DFT results

With hybrid DFT (HSE06), we obtain for Sc on Hf's site next to Ta on Hf's site in HfO2 in Pca21 (charge -1, spin 1/2, about C1 symmetry, nucleus: Hf with 7 O at 2.04 to 2.23 Å, 3.45 Å from the atom with the most spin) (remark: the electron may be partly the host's own) a site spin magnetisation (Voronoi-cell integration) of 0.005 electrons and an atomic d spin population ρ_d (PAW sphere) of 0.005 electrons.

With r2SCAN on HSE06 geometries, we obtain for a substitutional Ti impurity at the Si site paired with a substitutional Cl impurity at the C site in 4H-SiC in P6₃mc, hexagonal (4H polytype, charge +2, spin 1/2, on the quasi-cubic site of C and the quasi-cubic site of Si, about Cs symmetry, nucleus: Si with 4 C at 1.82 to 1.91 Å, 3.23 Å from the atom with the most spin, mean of 2 alike) a site spin magnetisation (Voronoi-cell integration) of 0.006 electrons.

With r2SCAN on HSE06 geometries, we obtain for Te on Si's site next to Zn on Si's site in diamond cubic Si in Fd-3m (charge +1, spin 1/2, about Cs symmetry, nucleus: Si with 4 Si at 2.35 to 2.36 Å, 3.79 Å from the atom with the most spin, mean of 2 alike) (remark: probably depends on the cell's size) a site spin magnetisation (Voronoi-cell integration) of 0.018 electrons.

Calculations on a vacant Y site paired with a substitutional Hf impurity at the Y site in C-type Y₂O₃ (charge -1, spin 1/2, on the Y site with 6 O at a mean 2.28 Å and the Y site with 6 O at a mean 2.28 Å, about C1 symmetry, nucleus: Y with 6 O at 2.21 to 2.37 Å, 2.28 Å from the atom with the most spin) with hybrid DFT (HSE06) (remark: this charge is never the stable one) yield a site spin magnetisation (Voronoi-cell integration) of -0.009 electrons, a N_s↑ − N_s↓ in the atom's PAW sphere of -0.002 electrons, a p-orbital spin population in the atom's PAW sphere of -0.005 electrons, an atomic d spin population ρ_d (PAW sphere) of -0.011 electrons and a N_f↑ − N_f↓ in the atom's PAW sphere of 0.001 electrons.

Calculations on a substitutional B atom paired with a substitutional Al atom in C in Fd-3m, cubic (charge -1, spin 1/2, about C3v symmetry, nucleus: C with 1 B at 1.54 Å and 3 C at 1.54 Å, 1.54 Å from the atom with the most spin, mean of 3 alike) with r2SCAN on HSE06 geometries yield a site spin magnetisation (Voronoi-cell integration) of 0.014 electrons.

Calculations on a substitutional N impurity at the O site paired with a substitutional La impurity at the Zr site in monoclinic ZrO₂ (charge +3, spin 1/2, on the O site with 3 Zr at a mean 2.09 Å, about C1 symmetry, nucleus: Zr with 7 O at 2.02 to 2.30 Å and 1 N at 2.58 Å, 2.58 Å from the atom with the most spin) with PBEsol on HSE06 geometries yield a site spin magnetisation (Voronoi-cell integration) of 0.008 electrons.

Calculations on interstitial Cu paired with a substitutional S impurity at the O site in quartz (SiO₂) in P3₂21, trigonal (charge 0, spin 1/2, about C1 symmetry, nucleus: Cu with 2 O at 2.15 to 2.22 Å, 1 S at 2.22 Å and 1 Si at 2.26 Å, part of the defect and with the most spin) with hybrid DFT (HSE06) (remark: this charge is never the stable one) yield a site spin magnetisation (Voronoi-cell integration) of 0.308 electrons, a N_s↑ − N_s↓ in the atom's PAW sphere of 0.050 electrons, a p-orbital spin population in the atom's PAW sphere of 0.037 electrons and an atomic d spin population ρ_d (PAW sphere) of 0.061 electrons.

Calculations on interstitial H paired with a vacant P site in zincblende InP in F-43m, cubic (charge +1, spin 1/2, about Cs symmetry, nucleus: P with 4 In at 2.55 to 2.56 Å, 6.46 Å from the atom with the most spin, mean of 2 alike) with DD-PBE0 on HSE06 geometries (remark: this charge is never the stable one) yield a site spin magnetisation (Voronoi-cell integration) of 0.017 electrons.

With hybrid DFT (HSE06), we obtain for a vacant La site paired with a substitutional N impurity at the O site in A-type La₂O₃ (charge -3, spin 1/2, on the O site with 6 La at a mean 2.73 Å, about C1 symmetry, nucleus: La with 6 O at 2.37 to 2.78 Å and 1 N at 2.42 Å, 2.42 Å from the atom with the most spin) a site spin magnetisation (Voronoi-cell integration) of 0.058 electrons, a N_s↑ − N_s↓ in the atom's PAW sphere of 0.006 electrons, a p-orbital spin population in the atom's PAW sphere of 0.025 electrons, an atomic d spin population ρ_d (PAW sphere) of 0.018 electrons and a N_f↑ − N_f↓ in the atom's PAW sphere of 0.011 electrons.

Calculations on a substitutional Mn impurity at the Ti site in anatase (TiO₂) (charge -1, spin 2, about D2d symmetry, nucleus: Ti with 6 O at 1.92 to 2.02 Å, 3.02 Å from the atom with the most spin, mean of 4 alike) with PBEsol on HSE06 geometries yield a site spin magnetisation (Voronoi-cell integration) of 0.022 electrons.

Calculations on interstitial H paired with a substitutional Sn impurity at the Ge site in zincblende SiGe (an ordered alloy, charge 0, spin 1/2, about C3v symmetry, nucleus: Ge with 4 Si at 2.39 to 2.41 Å and 1 H at 2.74 Å, 3.88 Å from the atom with the most spin, mean of 3 alike) with DD-PBE0 on HSE06 geometries (remark: this charge is never the stable one; sensitive to the k-mesh) yield a site spin magnetisation (Voronoi-cell integration) of 0.026 electrons.

Calculations on a substitutional Si impurity at the Ga site paired with a substitutional Si impurity at the Ga site in zincblende GaP (charge +1, spin 1/2, about C2v symmetry, nucleus: P with 2 Si at 2.30 to 2.31 Å and 2 Ga at 2.42 Å, 2.3 Å from the atom with the most spin) with hybrid DFT (HSE06) yield a site spin magnetisation (Voronoi-cell integration) of 0.131 electrons, a N_s↑ − N_s↓ in the atom's PAW sphere of 0.034 electrons, a p-orbital spin population in the atom's PAW sphere of 0.013 electrons and an atomic d spin population ρ_d (PAW sphere) of 0.017 electrons.